DFT results

We ran r2SCAN+rVV10 on the etch step (*O)2SiF2 + H2(g) → (*O)SiHF2 + *OH (H2 breaking the Si-O back bond; once the site has reacted with 1 HF) on α-cristobalite SiO2(101) with 4.9 single silanols per nm² (1.63 nm² cell) and found that its zero-point contribution to the activation barrier measured from the adsorbed reactant is 0.08 eV, its zero-point vibrational energy (ZPVE) contribution to the transition state energy relative to isolated reactants is 0.14 eV, its zero-point energy term in the adsorption energy of the pre-reaction complex is 0.06 eV and its zero-point energy difference, product minus isolated reactants is 0.23 eV.
When tetragonal P42/nmc ZrO2 with Ca substituting 3.12% of the cation sites and charge-compensating vacancies on 1.56% of the O sites (film constrained in plane to the (111) net of the polar phase, biaxially strained by +2%, own lowest-energy orientation, alloy modeled by one Zr31CaO63 SQS) is calculated with PBEsol (remark: the same calculation in r2SCAN+rVV10 missed its lab check; the tetragonal cell is distorted, and is tetragonal only on average), the relative energy with respect to the ferroelectric Pca2_1 film is 8.7 meV per formula unit.
We ran B3LYP-D4/C-PCM on the second transition state in the aqueous cleavage of the Si-O bond of Si(OH)F2-OSiH3 (a cluster model of SiO2) by water (helped by H2PO4⁻) (3 further explicit waters, etchant at 1 mol/L, associative path; at this point: H transfer) and found that its interatomic distance r(Si-O) for the bond to the departing group is 1.671 angstrom and its abs(ν_imag) is 616 cm^-1.
We ran HSE06 on a Co_i center in corundum-type Ga2O3 (atoms exchanged with reservoirs of the pure elements) (remark: a lower state may be missing; a hybrid suits this metal reservoir poorly; not checked against measurements) and found that its defect formation energy at mid-gap is 0.24 eV, its ground-state defect charge for EF − EV = Eg/2 is 2 e, its formation energy in the +4 charge state with the Fermi level at the valence band maximum is -6.56 eV, its formation energy in the +3 charge state with the Fermi level at the valence band maximum is -6.47 eV, its formation energy in the +2 charge state with the Fermi level at the valence band maximum is -4.40 eV and its formation energy in the +1 charge state with the Fermi level at the valence band maximum is -0.70 eV.
We ran PBEsol on r2SCAN+rVV10 geometries on perovskite BaTiO3 ((001) film at +1% biaxial strain, space group Amm2, pseudocubic axes a ≤ b) (remark: this method missed its lab check) and found that its high-frequency dielectric constant along a is 5.71, its ion-clamped dielectric constant along b is 5.71 and its optical permittivity ε∞ along c is 6.26.
We ran r²SCAN on an In atom (neighbours O at 2.07, 2.12, 2.17, 2.19 and 2.20 Å; nearest metal In at 3.19 Å; 3.43 Å from the defect) at an O vacancy (charge +1; the missing O was bonded to 4 In; nearest metals In at 2.0 Å, In at 2.2 Å, In at 2.3 Å, In at 2.7 Å and In at 3.4 Å) in amorphous In2O3 (remark: not checked against measurements; a learned potential made the glass; it may ionize in a larger cell; this method's Ga and In couplings were 30 to 70% too small in two measured radicals; the isotropic part lacks core polarization; this form is never the stable one in HSE06) and found that its A_iso(¹¹⁵In) is 130 MHz, its smallest-magnitude eigenvalue of the In-115 hyperfine matrix is 129 MHz, its intermediate-magnitude principal value of the ¹¹⁵In hyperfine tensor is 131 MHz and its largest-magnitude eigenvalue of the In-115 hyperfine matrix is 132 MHz.
When an isolated neutral Nb–Pd atom pair (lowest electronic state found, head-on collision, vs. center-of-mass energy) is calculated with scalar-relativistic LDA (remark: not checked against measurements), the r_min(E = 1 eV) is 1.712 angstrom, the r_min(E = 3 eV) is 1.656 angstrom, the r_min(E = 10 eV) is 1.530 angstrom, the r_min(E = 30 eV) is 1.357 angstrom, the r_min(E = 100 eV) is 1.127 angstrom and the r_min(E = 300 eV) is 0.909 angstrom.
We ran r²SCAN on an In atom (bonded to 6 O; 3.98 Å from the defect) at an O vacancy holding two H (charge 0; as two H on metals; the missing O was bonded to 1 In and 2 Ga; nearest metals Ga at 1.9 Å, Ga at 2.0 Å, In at 2.2 Å, In at 3.5 Å and Ga at 3.7 Å) in amorphous In-Ga oxide (In:Ga = 1:1) (remark: not checked against measurements; a learned potential made the glass; with the core hole its sign may differ) and found that its In 1s BE shift (initial state only) vs. mean In BE of the defect-free film is -0.29 eV and its initial-state contribution to the In 1s binding energy shift, referenced to the same atom with no defect present is 0.02 eV.
When Li/Ti co-substituted wurtzite AlN with cation-site fractions of 2.08% Li and 4.17% Ti (single-domain, fully relaxed Al45Ti2LiN48 supercell, one special quasi-random structure) is calculated with HSE06 (remark: the same calculation in r2SCAN+rVV10 missed its lab check), the piezoelectric coefficient d33 is 6.4 pm/V, the piezoelectric coefficient d31 is -2.5 pm/V, the piezoelectric coefficient d15 is -2.5 pm/V and the clamped-film piezoelectric coefficient d33,f along c is 4.74 pm/V.
When an isolated pair of neutral Rb and Sn atoms (lowest electronic state found, spin-unrestricted) is calculated with scalar-relativistic CCSD(T) (remark: unlike r2SCAN's), the Nα − Nβ at R = 0.6 Å is 3 and the Nα − Nβ at R = 0.7 Å is 1.
When randomly placed interstitial N atoms in IrAl (space group Pm-3m) (2.8 per 100 lattice sites, begun on the site that a learned potential chose) is calculated with PBEsol (remark: the interstitials may not be on their most stable site; many interstitials left their starting site), the g(EF), electronic density of states per atom at the Fermi level is 0.19 states/(eV atom).
We ran r²SCAN on a Ga atom (with a share of the trapped electrons; neighbours O at 1.89, 1.90 and 1.93 Å; nearest metal In at 2.61 Å; 1.55 Å from the defect) at an O vacancy (charge 0; the missing O was bonded to 1 In and 2 Ga; nearest metals In at 1.1 Å, Ga at 1.5 Å, Ga at 3.2 Å, Ga at 3.3 Å and Ga at 3.4 Å) in amorphous In-Ga-Zn oxide (In:Ga:Zn = 1:4:1) (remark: a learned potential made the glass; includes a lasting rearrangement of the glass) and found that its defect-induced increase in the s-electron population of the atom's sphere is 0.10.
When an O atom (bonded to 2 In and 1 Ga; to 2 In and 2 Ga without the defect; 3.56 Å from the defect) at an O vacancy (charge +2; the missing O was bonded to 1 In, 2 Ga and 1 Zn; nearest metals In at 2.3 Å, Zn at 2.3 Å, Ga at 2.4 Å, Ga at 2.7 Å and Ga at 2.9 Å) in amorphous InGaZnO4 is calculated with r²SCAN (remark: not checked against measurements; a learned potential made the glass; includes a lasting rearrangement of the glass; without the cell's charged background, about 0.2 eV higher per unit of positive charge; with the core hole its sign may differ), the O 1s BE shift (initial state only) vs. mean O BE of the defect-free film is 0.02 eV and the initial-state contribution to the O 1s binding energy shift, referenced to the same atom with no defect present is -0.13 eV.
When an N dangling bond (backed by three Ga) with O in place of the N near the interface of Al2SiO5 on GaN(0001) (1.2 Å inside GaN from interface 2, Al2SiO5/GaN on the (000-1) N face) is calculated with r²SCAN (remark: one site in one model; not checked against measurements), the passivation reaction energy (negative if exothermic) exchanging atoms with O2 molecules and N2 molecules (Fermi level at mid-gap of GaN) is -4.01 eV.
We ran transition-state theory with Eckart tunneling on ωB97M-V//ωB97X-D3(BJ) on the gas-phase oxidative addition Pt(CH3)2 + H2O → PtH(CH3)2(OH) (remark: this method missed its lab check on rates; may be far slower at low pressure) and found that its log10 P_rxn (per collision, T = 100 °C, high-pressure limit) is -14.7, its log10 P_rxn (per collision, T = 200 °C, high-pressure limit) is -12.4, its log10 P_rxn (per collision, T = 300 °C, high-pressure limit) is -10.9 and its log10 P_rxn (per collision, T = 400 °C, high-pressure limit) is -9.8.
When an O atom (bonded to 2 In and 2 Zn; 3.20 Å from the defect) at an O vacancy (charge +2; the missing O was bonded to 2 In and 1 Zn; nearest metals In at 2.3 Å, Zn at 2.3 Å, In at 2.7 Å, Zn at 2.8 Å and Zn at 2.9 Å) in amorphous In-Zn-O with In:Zn = 1:3 is calculated with r²SCAN (remark: not checked against measurements; a learned potential made the glass; without the cell's charged background, about 0.2 eV higher per unit of positive charge; with the core hole its sign may differ), the O 1s BE shift (initial state only) vs. mean O BE of the defect-free film is 0.44 eV and the initial-state contribution to the O 1s binding energy shift, referenced to the same atom with no defect present is 0.33 eV.
When CH3NH2(ads) → CH3NH(ads) + H(ads) on the Ru(10-11) surface is calculated with harmonic transition-state theory on optB88-vdW//rev-vdW-DF2 (remark: the same calculation in rev-vdW-DF2 missed its lab check on barriers), the log10 of the forward rate constant in s⁻¹ at 200 °C is 4.3, the log10 of the forward rate constant in s⁻¹ at 300 °C is 5.7, the log10 of the forward rate constant in s⁻¹ at 400 °C is 6.7, the log10 kb (s⁻¹ per site, unit coverages) at 300 °C is 1.7 and the log₁₀ of the surface reaction probability per collision from the gas phase at 300 °C is 0.0.
When a surface Ni atom (bonded to H and 5 Si, and to Si of the adsorbate; 0.2 Å above the adsorbate-free surface's top heavy atom) beside intact adsorbed trisilylamine on bare (010) surface of NiSi (space group Pnma, b < a and b < c) (surface concentration Γ = 0.89 nm⁻²) is calculated with r2SCAN on r2SCAN+rVV10 geometries (remark: the thin slab distorts; the surface is metastable, as it has a lower form; partly dissociated, with a bond stretched by over 18%; at best metastable, as a reacted form is lower), the Q_Bader of Ni (ground state) is -0.16 e and the Bader charge on Ni in the core-hole state, including the charge of the hole is 0.15 e.
When Y-substituted wurtzite Al0.67Sc0.33N (16.7% cation-site substitution) ((0001) film, in-plane biaxial strain -1%, a single quasi-random Al24Sc16Y8N48 configuration) is calculated with LDA (remark: the same calculation in HSE06 missed its lab check), the theoretical electronic band gap (counting any defect levels) is 2.7 eV.
We ran RPBE//rev-vdW-DF2 on NO adsorbed on Si-terminated CoSi2(111) (remark: the same calculation in rev-vdW-DF2 missed its lab check on binding energies) and found that its harmonic ΔG_ads at 200 °C, 10 Pa is 0.23 eV, its harmonic ΔG_ads at 300 °C, 10 Pa is 0.49 eV and its harmonic ΔG_ads at 400 °C, 10 Pa is 0.74 eV.
When a F_i center in monoclinic As2Se3 is calculated with HSE06 (remark: the guest may have taken a host atom's site), the shortest F–As bond length, q = +3 is 1.77 angstrom.
When the dissociative (e,2e) ionization of gas-phase RhBr(CO)3 to CO⁺ and neutral RhBr(CO)2 is calculated with CCSD(T)//ωB97X-D3(BJ) (remark: not checked against measurements), the minimum energy thermochemically required for the reaction at 0 K is 15.37 eV.
We ran HSE06 on Sn_Si–N_i in c-Si (charge 0, spin 1/2, about Cs symmetry, nucleus: Si with 4 Si at 2.29 to 2.36 Å, 2.29 Å from the atom with the most spin, mean of 2 alike) (remark: sensitive to the k-mesh; the isotropic part lacks core polarization) and found that its ²⁹Si isotropic hyperfine coupling constant is -14.1 MHz and its ²⁹Si anisotropic hyperfine parameter b (with A∥ = a + 2b) is -1.35 MHz.
We ran TASK on Sn replacing In near the interface of an amorphous HfO2 layer on amorphous In2O3 (z = 3.0 Å into amorphous In2O3, with z = 0 at interface 1) (remark: one site in one model; a metastable level in HSE06; the glass itself may hold the carrier; includes a wider rearrangement of the stack; the same calculation in HSE06 missed its lab check) and found that its trap energy ET − EV for the +2/+1 transition, with respect to the a-In2O3 valence band is 0.13 eV.